First-principles data

Formula & Space group & Method & Remark & Formation energy referenced to the P42/nmc phases of ZrO2 and TiO2 [meV per atom] \\
\hline
O8TiZr3 & I-42m & LDA & - & -19.22 \\
zirconium titanate (ZrTiO4) & I41/a & HSE06 & doubtful: it includes the strain energy of another functional's geometry & -66.84 \\